Formula  System  Functional  Shortest bond from adsorbate O to surface Ir [Å]
methanol on clean Ir(111)  coverage 0.98 per nm², intact  RPBE  2.46